First-principles data

According to DFT-PBEsol, a 2D sheet of ordered FeS0.5Te0.5 (ΔL/L0 = +4.8% along the in-plane direction orthogonal to a shortest lattice vector, other dimensions clamped) has an average DOS within approximately ±0.2 eV of the Fermi level of 0.669 states/eV per atom.

As measured, unstrained Fe0.5Ni0.5 (alloy, Fm-3m) has an ordered moment of 2.6 μB (for Fe, neutron diffraction and magnetometry). At the AM05 level, FeNi (Pm-3m) (lattice fixed to that of FePd) shows an average DOS within approximately ±0.2 eV of the Fermi level of 1.889 states/eV per atom, a ⟨vF⟩ of 2.349 10⁵ m/s, a spin polarization near the Fermi level of -81.26 % and a largest single-site spin moment (m_max) of 2.978 Bohr magnetons.

At the DFT (LDA) level, elemental silicon-II shows an average DOS within approximately ±0.2 eV of the Fermi level of 0.352 states/eV per atom and a ⟨vF⟩ of 12.57 10⁵ m/s.

According to WC, cubic lanthanum titanium trioxide (biaxial ε∥ = +2.4%, (001) plane) has an average DOS within approximately ±0.2 eV of the Fermi level of 0.409 states/eV per atom and a mean in-plane stress σ∥ (positive = tensile) of 8.351 GPa.

At the PW91 level, Ta2N (tantalum heminitride) (P-31m) shows an average DOS within approximately ±0.2 eV of the Fermi level of 0.347 states/eV per atom.

At the r2SCAN+rVV10 level, Li2PtPdZn4 (R-3m) (-3% uniaxial deformation along [11-20]) shows an average DOS within approximately ±0.2 eV of the Fermi level of 0.284 states/eV per atom.

At the r2SCAN+D3(BJ) level, PtSeTe (P3m1) (+2% uniaxial deformation along [1-100]) shows an average DOS within approximately ±0.2 eV of the Fermi level of 0.288 states/eV per atom, a ⟨vF⟩ of 5.087 10⁵ m/s, an E_strain of 3.404 meV per atom and a uniaxial tensile stress (negative in compression) of 2.465 GPa.

According to DFT (LDA), NbMoRuCo (Pmmm) (-2.4% biaxial strain in the (001) plane) has an average DOS within approximately ±0.2 eV of the Fermi level of 1.032 states/eV per atom and a ⟨vF⟩ of 4.372 10⁵ m/s.

At the DFT-PBE level, CoAuCu2Sn4 (P3m1) (-1% uniaxial deformation along [11-20]) shows an average DOS within approximately ±0.2 eV of the Fermi level of 0.430 states/eV per atom, an E_strain of 0.490 meV per atom and a uniaxial tensile stress (negative in compression) of -0.793 GPa.

At the PBE+D4 level, hexagonal trirubidium arsenide (biaxial ε∥ = -1%, (0001) plane) (remark: doubtful) shows an average DOS within approximately ±0.2 eV of the Fermi level of 0.087 states/eV per atom.

According to revTPSS, cubic titanium(IV) carbide (pressure: 6 GPa) has an average DOS within approximately ±0.2 eV of the Fermi level of 0.145 states/eV per atom.

At the TPSS level, TiReFeIr (P4mm) shows an average DOS within approximately ±0.2 eV of the Fermi level of 0.662 states/eV per atom, a ⟨vF⟩ of 3.056 10⁵ m/s, a spin polarization near the Fermi level of -26.28 % and a largest single-site spin moment (m_max) of 1.617 Bohr magnetons.

According to revPBE, Bi3Sb2Te5 (R-3m) (pressure: 6 GPa) has an average DOS within approximately ±0.2 eV of the Fermi level of 0.522 states/eV per atom.

According to DFT-r2SCAN, Ru4CoPtNi2 (P4/mmm) has an average DOS within approximately ±0.2 eV of the Fermi level of 1.043 states/eV per atom, a spin polarization near the Fermi level of 6.98 % and a largest single-site spin moment (m_max) of 1.938 Bohr magnetons.

In experiments on Au (Fm-3m), the shear modulus is 28.5 GPa (fcc), the Young's modulus is 80 GPa (fcc, 298 K), the C11 is 192.3 GPa (single crystal, 300 K, adiabatic) and the C12 is 157 GPa (fcc). According to DFT-PBE, Au (gold) has an average DOS within approximately ±0.2 eV of the Fermi level of 0.292 states/eV per atom, a ⟨vF⟩ of 13.27 10⁵ m/s, a Hill shear modulus of 18.38 GPa, a VRH-averaged elastic modulus E of 52.82 GPa, a c11 of 154.2 GPa and a c12 of 132.6 GPa.

According to PW91, ordered Hf0.5Ti0.5Ge (Cmmm) ((100) in-plane biaxial strain of +2.25%, no out-of-plane cell relaxation) has an average DOS within approximately ±0.2 eV of the Fermi level of 0.468 states/eV per atom.